Q: What does HSE06+D3 give for trigonal F2 O6 P2 Ti1 [P-3] (P = 1.5 GPa)?
A: The theoretical bandgap is 4.5 eV.

Task: estimate the HSE12s result for tetragonal MnCdAl2 intermetallic [I4/mmm] (in the unit cell of MnGaAl2).
Answer: theoretical bandgap 0.0 eV

Q: What does GW (G₀W₀@HSE06) give for rhombohedral thallium gallium fluoride TlGaF6 [R-3] (-1.5% equibiaxial strain in (0001))?
A: The theoretical bandgap is 6.9 eV.

Task: estimate the r2SCAN result for tetragonal ordered NaBr0.5I0.5 [P4/mmm] (P2/m ordering, 67% unlike pairs).
Answer: theoretical bandgap 4.6 eV